Computed values

Within PBEsol, BaFeRhP2 in I-4m2, No. 119 is found to have a lowest optical phonon at the zone centre (negative if imaginary) of 90.00 cm⁻¹.
Within Stillinger-Weber (force field), CdHg3ZnS5 in R3m, No. 160 (at 0.5 GPa) is found to have a lowest optical phonon at the zone centre (negative if imaginary) of 35.51 cm⁻¹.